When Sn₂K₂O₃ (I2₁3) is calculated with HSE06 hybrid DFT, the calculated band gap is 1.85 eV.
We ran GW (G0W0@r2SCAN) on PtTl₂F₆ (P3̄m1) (start: r²SCAN) and found that its calculated band gap is 5.23 eV.
When LaTlSe₂ (P6₃/mmc) is calculated with DD-r2SCANH with spin-orbit coupling, the calculated band gap is 2.53 eV.
We ran HSE06 hybrid DFT on AuK₅O₂I₂ (Pbam) and found that its calculated band gap is 3.45 eV.
When Sr2TeS (R-3m) is calculated with HSE06 hybrid DFT, the calculated band gap is 2.45 eV.
When Zr₂Sc₃Na₃Se₁₀ (C2/m) is calculated with HSE06 hybrid DFT, the calculated band gap is 1.17 eV.
When HfRaO₃ (Pm3̄m) is calculated with DD-r2SCANH with spin-orbit coupling, the calculated band gap is 5.94 eV.
When Na4SiS4 (P-43m) is calculated with HSE06 hybrid DFT, the calculated band gap is 2.52 eV.
We ran r2SCAN+U on inverse spinel cobalt ferrite (P4₁22) and found that its calculated band gap is 1.97 eV.
When iron trichloride (Imm2) is calculated with HSE06+D3, the calculated band gap is 3.38 eV.
When hafnyl fluoride (P2₁/c) is calculated with DFT (PBE), the calculated band gap is 4.76 eV.
When Os₂SrGe₂ (I4/mmm) is calculated with r2SCAN meta-GGA, the calculated band gap is 0.00 eV.